Sn3Ge2Pb7 (space group Cm) / PBEsol / Debye temperature (elastic) 135.0 K
Rb2Sn2PSb (space group P3m1) / PBEsol / Debye temperature (elastic) 187.0 K
HfMo2Ta (space group P4/mmm) / PBEsol / Debye temperature (elastic) 243.8 K
MoN2Ta (space group Cmc21) / PBEsol / Debye temperature (elastic) 631.4 K
CdGeIn2O6 (space group R-3) / PBEsol / Debye temperature (elastic) 435.8 K
BaCu4O6Pb (space group C2/m) / PBEsol / Debye temperature (elastic) 337.5 K
YLu2ScO6 (space group P1) / PBEsol / Debye temperature (elastic) 438.2 K
Rb2K3AuO2Te (space group Pmm2) / PBEsol / Debye temperature (elastic) 178.6 K
H2InK (space group Cmcm) / MACE-MPA-0 (machine-learned potential) / Debye temperature (elastic) 202.9 K
AgCuS4SiZn (space group I-4) / PBEsol / Debye temperature (elastic) 321.9 K
AlInLa2 (space group P4/mmm) / HSE06 / Debye temperature (elastic) 240.6 K
Cs2I2KNaO (space group Immm) / MACE-MPA-0 (machine-learned potential) / Debye temperature (elastic) 125.7 K
Li5PS (space group P4/mmm) / PBEsol / Debye temperature (elastic) 656.0 K
Ag2AuNb (space group I4/mmm) / r2SCAN / Debye temperature (elastic) 242.9 K
Al4C2SSe (space group I-4) / PBEsol / Debye temperature (elastic) 589.2 K
AsGa4P2Sb (space group Pmm2) / PBEsol / Debye temperature (elastic) 346.5 K
Al2O4Sr (space group P21/m) / rigid-ion Morse (force field) / Debye temperature (elastic) 557.5 K
BiGaS3 (space group P21/m) / PBE0 / Debye temperature (elastic) 220.5 K
Ba2O4PbSr (space group Cmmm) / MACE-MPA-0 (machine-learned potential) / Debye temperature (elastic) 296.5 K
AsLa2Se (space group Pmmn) / PBEsol / Debye temperature (elastic) 276.2 K
BeCl6GeK2 (space group R3) / PBEsol / Debye temperature (elastic) 131.5 K
Hf2WPd (space group P4/mmm) / BEEF-vdW / Debye temperature (elastic) 258.5 K
IrSbTe (space group Pca21) / PBEsol / Debye temperature (elastic) 324.4 K
AlO4V (space group Cmcm) / PET-OMAD-S (machine-learned potential) / Debye temperature (elastic) 725.4 K